Computed values

We ran DFT-PBEsol on LiBiSSe in R3m and found that its formation energy is -0.76 eV/atom.
When Sb2OSe2 in Cmc21 is calculated with r2SCAN+D3(BJ)-ATM, the conduction-band effective mass is 0.25 m₀.